| formula | system | theory | remark | initial-state O 1s core-level shift (CLS) from the mean O binding energy in the defect-free film [eV] | initial-state chemical shift of the O 1s XPS binding energy from the same atom's defect-free value [eV] |
|---|---|---|---|---|---|
| amorphous indium gallium zinc oxide with an atomic ratio of In:Ga:Zn = 1:3:2 | O atom (bonded to 1 In and 2 Ga; 3.69 Å from the defect) at an O vacancy holding one H (charge +1; as H on metal; the missing O was bonded to 2 Ga and 1 Zn; nearest metals Ga at 1.8 Å, Zn at 2.0 Å, Ga at 2.8 Å, Zn at 3.3 Å and Ga at 3.5 Å) | DFT-r2SCAN | not checked against measurements; a learned potential made the glass; includes a lasting rearrangement of the glass; without the cell's charged background, about 0.2 eV higher per unit of positive charge; with the core hole its sign may differ | 0.02 | 0.06 |
| a-In-Ga-O (cation ratio In:Ga = 1:1) | O atom (bonded to 1 In and 2 Ga; 3.18 Å from the defect) at an O vacancy (charge +2; the missing O was bonded to 1 In and 2 Ga; nearest metals Ga at 1.8 Å, Ga at 2.3 Å, In at 2.5 Å, In at 3.1 Å and In at 3.4 Å) | DFT-r2SCAN | not checked against measurements; a learned potential made the glass; without the cell's charged background, about 0.2 eV higher per unit of positive charge; with the core hole its sign may differ | 0.00 | 0.09 |
| amorphous indium gallium zinc oxide with an atomic ratio of In:Ga:Zn = 1:1:4 | O atom (bonded to 1 In, 1 Ga and 1 Zn; 3.87 Å from the defect) at interstitial H (charge -1; as H on metal; nearest metals Zn at 1.6 Å, Ga at 2.2 Å, Ga at 2.6 Å, Ga at 3.0 Å and Zn at 3.1 Å) | DFT-r2SCAN | not checked against measurements; a learned potential made the glass; usually not the lowest form at this charge; includes a lasting rearrangement of the glass; without the cell's charged background, about 0.2 eV higher per unit of positive charge; with the core hole its sign may differ | -0.04 | -0.38 |
| amorphous indium gallium zinc oxide with an atomic ratio of In:Ga:Zn = 1:2:1 | O atom (bonded to 2 Ga and 2 Zn; 2.86 Å from the defect) at an O vacancy holding one H (charge -1; as H on metal; the missing O was bonded to 1 In and 2 Ga; nearest metals Ga at 1.9 Å, In at 2.0 Å, Ga at 2.5 Å, Zn at 2.7 Å and In at 3.1 Å) | DFT-r2SCAN | not checked against measurements; a learned potential made the glass; metals trap two of the electrons, and in HSE06 such forms are almost never as stable as charge +1; includes a lasting rearrangement of the glass; without the cell's charged background, about 0.2 eV higher per unit of positive charge; with the core hole its sign may differ | -0.10 | -0.05 |
| amorphous indium gallium zinc oxide with an atomic ratio of In:Ga:Zn = 2:1:3 | O atom (bonded to 1 In, 1 Ga and 2 Zn; to 1 In, 1 Ga and 3 Zn without the defect; 3.08 Å from the defect) at interstitial H (charge -1; as a hydroxyl; nearest metals Zn at 2.5 Å, In at 2.7 Å, Zn at 2.7 Å, Zn at 2.8 Å and In at 3.1 Å) | DFT-r2SCAN | not checked against measurements; a learned potential made the glass; metals trap two of the electrons, and in HSE06 such forms are almost never as stable as charge +1; includes a lasting rearrangement of the glass; without the cell's charged background, about 0.2 eV higher per unit of positive charge; with the core hole its sign may differ | 0.54 | 0.04 |
| a-In-Zn-O (cation ratio In:Zn = 1:1) | O atom (bonded to 3 In; 3.11 Å from the defect) at an O vacancy holding two H (charge 0; as two H on metals; the missing O was bonded to 3 In and 1 Zn; nearest metals Zn at 1.9 Å, In at 2.1 Å, In at 2.2 Å, In at 2.8 Å and In at 3.0 Å) | DFT-r2SCAN | not checked against measurements; a learned potential made the glass; with the core hole its sign may differ | -0.07 | 0.05 |
| amorphous indium gallium zinc oxide with an atomic ratio of In:Ga:Zn = 2:3:1 | O atom (bonded to 2 In and 1 Ga; 3.39 Å from the defect) at an O vacancy with one H 5.5 Å away (charge +1; as H on metal; the missing O was bonded to 1 In and 2 Ga; the metals nearest to the vacant site are Ga at 1.8 Å, Ga at 2.1 Å, In at 2.3 Å, Ga at 2.8 Å and Ga at 3.3 Å) | DFT-r2SCAN | not checked against measurements; a learned potential made the glass; without the cell's charged background, about 0.2 eV higher per unit of positive charge; with the core hole its sign may differ | 0.21 | -0.21 |
| a-In-Zn-O (cation ratio In:Zn = 1:3) | O atom (bonded to 2 In and 2 Zn; to 1 In and 3 Zn without the defect; 3.61 Å from the defect) at interstitial H (charge +1; as a hydroxyl; nearest metals Zn at 2.4 Å, Zn at 2.4 Å, Zn at 2.5 Å, Zn at 2.5 Å and In at 3.0 Å) | DFT-r2SCAN | not checked against measurements; a learned potential made the glass; includes a lasting rearrangement of the glass; without the cell's charged background, about 0.2 eV higher per unit of positive charge; with the core hole its sign may differ | -0.42 | -0.58 |
| a-Ga-Zn-O (cation ratio Ga:Zn = 1:1) | O atom (bonded to 1 Ga and 3 Zn; 3.04 Å from the defect) at an O vacancy (charge 0; the missing O was bonded to 1 Ga and 2 Zn; nearest metals Ga at 1.5 Å, Zn at 1.6 Å, Zn at 1.7 Å, Zn at 3.5 Å and Zn at 3.6 Å) | DFT-r2SCAN | not checked against measurements; a learned potential made the glass; with the core hole its sign may differ | 0.09 | 0.07 |
| amorphous Ga2O3 | O atom (bonded to 3 Ga; 3.24 Å from the defect) at an O vacancy holding two H (charge 0; as two H on metals; the missing O was bonded to 3 Ga; nearest metals Ga at 1.7 Å, Ga at 2.1 Å, Ga at 2.9 Å, Ga at 3.2 Å and Ga at 3.5 Å) | DFT-r2SCAN | not checked against measurements; a learned potential made the glass; with the core hole its sign may differ | 0.42 | 0.15 |
| a-In-Ga-O (cation ratio In:Ga = 2:1) | O atom (of a hydroxyl; neighbours In at 2.13 Å (which has 5 O), In at 2.14 Å (6 O); H at 0.977 Å; 0.98 Å from the defect) at interstitial H (charge +1; as a hydroxyl; nearest metals In at 2.6 Å, In at 2.8 Å, In at 2.8 Å, Ga at 3.3 Å and In at 3.6 Å) | DFT-r2SCAN | not checked against measurements; a learned potential made the glass; without the cell's charged background, about 0.2 eV higher per unit of positive charge; with the core hole its sign may differ | 0.44 | 0.52 |
| a-Ga-Zn-O (cation ratio Ga:Zn = 5:1) | O atom (of a hydroxyl; neighbours Ga at 1.92 Å (which has 5 O), Zn at 2.04 Å (5 O); H at 0.963 Å; 0.96 Å from the defect) at interstitial H (charge -1; as a hydroxyl; nearest metals Zn at 2.5 Å, Ga at 2.5 Å, Ga at 2.5 Å, Ga at 2.6 Å and Ga at 2.8 Å) | DFT-r2SCAN | not checked against measurements; a learned potential made the glass; metals trap two of the electrons; includes a lasting rearrangement of the glass; without the cell's charged background, about 0.2 eV higher per unit of positive charge; with the core hole its sign may differ | 0.26 | 0.46 |
| a-In-Zn-O (cation ratio In:Zn = 2:1) | O atom (bonded to 3 In and 1 Zn; 2.80 Å from the defect) at an O vacancy holding one H (charge +1; as H on metal; the missing O was bonded to 2 In and 2 Zn; nearest metals Zn at 1.8 Å, Zn at 2.0 Å, In at 2.1 Å, In at 3.0 Å and In at 3.7 Å) | DFT-r2SCAN | not checked against measurements; a learned potential made the glass; includes a lasting rearrangement of the glass; without the cell's charged background, about 0.2 eV higher per unit of positive charge; with the core hole its sign may differ | 0.04 | 0.03 |
| In2O3 (amorphous) | O atom (bonded to 4 In; 3.93 Å from the defect) at interstitial H (charge +1; as a hydroxyl; nearest metals In at 2.6 Å, In at 2.7 Å, In at 3.1 Å, In at 3.3 Å and In at 3.4 Å) | DFT-r2SCAN | not checked against measurements; a learned potential made the glass; includes a lasting rearrangement of the glass; without the cell's charged background, about 0.2 eV higher per unit of positive charge; with the core hole its sign may differ | -0.11 | -0.09 |
| amorphous indium gallium zinc oxide with an atomic ratio of In:Ga:Zn = 3:2:1 | O atom (bonded to 2 In and 1 Ga; 3.03 Å from the defect) at an O vacancy (charge +2; the missing O was bonded to 4 In; nearest metals In at 2.4 Å, In at 2.4 Å, In at 2.6 Å, In at 2.7 Å and Ga at 3.3 Å) | DFT-r2SCAN | not checked against measurements; a learned potential made the glass; includes a lasting rearrangement of the glass; without the cell's charged background, about 0.2 eV higher per unit of positive charge; with the core hole its sign may differ | -0.05 | 0.20 |
| amorphous In-Ga oxide (In:Ga = 3:1) | O atom (bonded to 2 In and 1 Ga; 3.69 Å from the defect) at an O vacancy holding one H (charge -1; as H on metal; the missing O was bonded to 2 In and 2 Ga; nearest metals Ga at 1.8 Å, In at 2.3 Å, In at 2.6 Å, Ga at 3.4 Å and Ga at 3.5 Å) | DFT-r2SCAN | not checked against measurements; a learned potential made the glass; the structure isn't a minimum in HSE06; it may ionize in a larger cell; metals trap two of the electrons, and in HSE06 such forms are almost never as stable as charge +1; includes a lasting rearrangement of the glass; without the cell's charged background, about 0.2 eV higher per unit of positive charge; with the core hole its sign may differ | 0.20 | 0.27 |
| amorphous In-Ga-Zn oxide (In:Ga:Zn = 1:3:6) | O atom (bonded to 1 Ga and 2 Zn; to 1 Ga and 3 Zn without the defect; 2.75 Å from the defect) at an O vacancy with one H 3.7 Å away (charge -1; as H on metal; the missing O was bonded to 1 Ga and 3 Zn; the metals nearest to the vacant site are Ga at 1.3 Å, Ga at 1.7 Å, Zn at 2.3 Å, Zn at 3.3 Å and Zn at 3.4 Å) | DFT-r2SCAN | not checked against measurements; a learned potential made the glass; metals trap two of the electrons, and in HSE06 such forms are almost never as stable as charge +1; without the cell's charged background, about 0.2 eV higher per unit of positive charge; with the core hole its sign may differ | 0.18 | -0.16 |
| a-In-Zn-O (cation ratio In:Zn = 1:2) | O atom (bonded to 3 In and 1 Zn; 3.03 Å from the defect) at an O vacancy (charge +2; the missing O was bonded to 3 In and 1 Zn; nearest metals In at 2.2 Å, Zn at 2.2 Å, In at 2.5 Å, In at 2.5 Å and Zn at 3.2 Å) | DFT-r2SCAN | not checked against measurements; a learned potential made the glass; includes a lasting rearrangement of the glass; without the cell's charged background, about 0.2 eV higher per unit of positive charge; with the core hole its sign may differ | 0.46 | 0.14 |
| amorphous InGaZnO4 | O atom (bonded to 2 In, 1 Ga and 1 Zn; 2.68 Å from the defect) at an O vacancy holding two H (charge 0; as one H on metal and a hydroxyl; the missing O was bonded to 3 In; nearest metals In at 2.0 Å, In at 2.2 Å, In at 2.3 Å, Zn at 3.0 Å and In at 3.2 Å) | DFT-r2SCAN | not checked against measurements; a learned potential made the glass; includes a lasting rearrangement of the glass; with the core hole its sign may differ | 0.59 | 0.25 |
| a-In-Zn-O (cation ratio In:Zn = 5:1) | O atom (bonded to 4 In; 3.46 Å from the defect) at an O vacancy (charge 0; the missing O was bonded to 4 In; nearest metals In at 1.9 Å, In at 1.9 Å, In at 2.3 Å, In at 2.4 Å and In at 3.8 Å) | DFT-r2SCAN | not checked against measurements; a learned potential made the glass; it may ionize in a larger cell; with the core hole its sign may differ | 0.19 | -0.10 |
| amorphous indium gallium zinc oxide with an atomic ratio of In:Ga:Zn = 1:1:2 | O atom (bonded to 1 In, 2 Ga and 1 Zn; 3.28 Å from the defect) at an O vacancy (charge +2; the missing O was bonded to 2 In and 1 Ga; nearest metals In at 2.3 Å, In at 2.3 Å, Ga at 3.2 Å, Ga at 3.3 Å and Ga at 3.3 Å) | DFT-r2SCAN | not checked against measurements; a learned potential made the glass; includes a lasting rearrangement of the glass; without the cell's charged background, about 0.2 eV higher per unit of positive charge; with the core hole its sign may differ | 0.34 | 0.14 |
| a-Ga-Zn-O (cation ratio Ga:Zn = 2:1) | O atom (bonded to 1 Ga and 3 Zn; 3.35 Å from the defect) at interstitial H (charge -1; as H on metal; nearest metals Ga at 1.6 Å, Zn at 2.5 Å, Zn at 3.0 Å, Zn at 3.1 Å and Zn at 3.2 Å) | DFT-r2SCAN | not checked against measurements; a learned potential made the glass; usually not the lowest form at this charge; without the cell's charged background, about 0.2 eV higher per unit of positive charge; with the core hole its sign may differ | 0.47 | 0.08 |
| a-Ga-Zn-O (cation ratio Ga:Zn = 1:2) | O atom (neighbours Ga at 1.86 Å (which has 4 O), Ga at 1.91 Å (3 O), Zn at 1.99 Å (4 O); 2.02 Å from the defect) at an O vacancy (charge 0; the missing O was bonded to 1 Ga and 3 Zn; nearest metals Ga at 1.4 Å, Zn at 2.0 Å, Zn at 2.4 Å, Zn at 2.5 Å and Ga at 3.4 Å) | DFT-r2SCAN | not checked against measurements; a learned potential made the glass; includes a lasting rearrangement of the glass; with the core hole its sign may differ | -0.21 | -0.95 |
| a-In-Ga-O (cation ratio In:Ga = 1:5) | O atom (neighbours Ga at 1.86 Å (which has 4 O), Ga at 1.91 Å (4 O), Ga at 1.94 Å (4 O); 2.72 Å from the defect) at an O vacancy with one H 3.0 Å away (charge -1; as H on metal; the missing O was bonded to 3 Ga; the metals nearest to the vacant site are Ga at 1.4 Å, Ga at 1.7 Å, Ga at 2.2 Å, Ga at 3.5 Å and Ga at 3.5 Å) | DFT-r2SCAN | not checked against measurements; a learned potential made the glass; metals trap two of the electrons, and in HSE06 such forms are almost never as stable as charge +1; includes a lasting rearrangement of the glass; without the cell's charged background, about 0.2 eV higher per unit of positive charge; with the core hole its sign may differ | 1.01 | 1.04 |
| amorphous indium gallium zinc oxide with an atomic ratio of In:Ga:Zn = 3:1:2 | O atom (bonded to 1 In and 3 Zn; 2.98 Å from the defect) at an O vacancy with one H 3.6 Å away (charge -1; as H on metal; the missing O was bonded to 3 In and 1 Ga; the metals nearest to the vacant site are Zn at 1.5 Å, Ga at 1.6 Å, In at 2.5 Å, Zn at 2.8 Å and Zn at 3.5 Å) | DFT-r2SCAN | not checked against measurements; a learned potential made the glass; it may ionize in a larger cell; metals trap two of the electrons, and in HSE06 such forms are almost never as stable as charge +1; without the cell's charged background, about 0.2 eV higher per unit of positive charge; with the core hole its sign may differ | 0.17 | 0.04 |
| amorphous Ga-Zn oxide (Ga:Zn = 1:5) | O atom (of a hydroxyl; neighbours Zn at 2.07 Å (which has 5 O), Zn at 2.07 Å (5 O), Zn at 2.11 Å (4 O); H at 0.969 Å; 0.97 Å from the defect) at interstitial H (charge -1; as a hydroxyl; nearest metals Zn at 2.4 Å, Zn at 2.5 Å, Zn at 2.6 Å, Zn at 2.6 Å and Zn at 2.8 Å) | DFT-r2SCAN | not checked against measurements; a learned potential made the glass; it may ionize in a larger cell; metals trap two of the electrons, and in HSE06 such forms are almost never as stable as charge +1; includes a lasting rearrangement of the glass; without the cell's charged background, about 0.2 eV higher per unit of positive charge; with the core hole its sign may differ | 0.47 | 0.92 |
| amorphous indium gallium zinc oxide with an atomic ratio of In:Ga:Zn = 3:1:1 | O atom (bonded to 3 In and 1 Zn; 3.16 Å from the defect) at interstitial H (charge -1; as H on metal; nearest metals Zn at 1.6 Å, In at 2.3 Å, In at 2.6 Å, Zn at 3.7 Å and Ga at 3.7 Å) | DFT-r2SCAN | not checked against measurements; a learned potential made the glass; usually not the lowest form at this charge; includes a lasting rearrangement of the glass; without the cell's charged background, about 0.2 eV higher per unit of positive charge; with the core hole its sign may differ | 0.26 | 0.04 |
| amorphous In-Ga-Zn oxide (In:Ga:Zn = 5:1:6) | O atom (neighbours In at 2.16 Å (which has 5 O), In at 2.16 Å (5 O), In at 2.26 Å (5 O), In at 2.27 Å (6 O); 2.71 Å from the defect) at an O vacancy (charge +2; the missing O was bonded to 3 In; nearest metals In at 2.1 Å, In at 2.3 Å, In at 2.4 Å, In at 3.0 Å and In at 3.2 Å) | DFT-r2SCAN | not checked against measurements; a learned potential made the glass; without the cell's charged background, about 0.2 eV higher per unit of positive charge; with the core hole its sign may differ | 0.49 | 0.70 |
| a-In-Zn-O (cation ratio In:Zn = 1:5) | O atom (neighbours Zn at 1.98 Å (which has 4 O), Zn at 2.05 Å (4 O), Zn at 2.05 Å (4 O), In at 2.22 Å (5 O); 2.46 Å from the defect) at an O vacancy (charge +2; the missing O was bonded to 1 In and 3 Zn; nearest metals Zn at 2.2 Å, In at 2.3 Å, Zn at 2.3 Å, Zn at 2.5 Å and Zn at 3.3 Å) | DFT-r2SCAN | not checked against measurements; a learned potential made the glass; without the cell's charged background, about 0.2 eV higher per unit of positive charge; with the core hole its sign may differ | 0.49 | 0.60 |
| amorphous indium gallium zinc oxide with an atomic ratio of In:Ga:Zn = 1:4:1 | O atom (bonded to 1 In, 2 Ga and 1 Zn; 3.48 Å from the defect) at interstitial H (charge -1; as a hydroxyl; nearest metals Ga at 2.5 Å, Zn at 2.7 Å, In at 2.7 Å, Ga at 3.0 Å and In at 3.0 Å) | DFT-r2SCAN | not checked against measurements; a learned potential made the glass; it may ionize in a larger cell; metals trap two of the electrons, and in HSE06 such forms are almost never as stable as charge +1; includes a lasting rearrangement of the glass; without the cell's charged background, about 0.2 eV higher per unit of positive charge; with the core hole its sign may differ | 0.16 | -0.07 |
| amorphous indium gallium zinc oxide with an atomic ratio of In:Ga:Zn = 5:1:3 | O atom (bonded to 4 In and 1 Zn; 3.61 Å from the defect) at interstitial H (charge -1; as a hydroxyl; nearest metals Ga at 2.3 Å, Zn at 2.4 Å, In at 2.7 Å, Zn at 2.8 Å and In at 2.9 Å) | DFT-r2SCAN | not checked against measurements; a learned potential made the glass; it may ionize in a larger cell; metals trap two of the electrons, and in HSE06 such forms are almost never as stable as charge +1; includes a lasting rearrangement of the glass; without the cell's charged background, about 0.2 eV higher per unit of positive charge; with the core hole its sign may differ | -0.03 | 0.04 |